Simulation summary

| Crystal | System | Theory | Remark | Vertical charge transition level above the Al<sub>0.25</sub>Ga<sub>0.75</sub>N VBM (charge 0 → -1) [eV] | Lattice relaxation energy following the vertical 0 → -1 transition [eV] | Vertical charge transition level above the Al<sub>0.25</sub>Ga<sub>0.75</sub>N VBM (charge -1 → 0) [eV] | Lattice relaxation energy following the vertical -1 → 0 transition [eV] | Mass-weighted displacement ΔQ between charge states 0 and -1 [amu^½ Å] |
|---|---|---|---|---|---|---|---|---|
| N_O near the SiO<sub>2</sub>/Al<sub>0.25</sub>Ga<sub>0.75</sub>N polar-face interfaces | 1.1 Å on the a-SiO<sub>2</sub> side of interface 1, Al<sub>0.25</sub>Ga<sub>0.75</sub>N(0001) metal face, at a site bonded to 1 Al + 1 Si | HSE06 | one site in one model; this method missed its lab check; includes rebonding | 4.03 | 1.39 | 1.25 | 1.39 | 10.0 |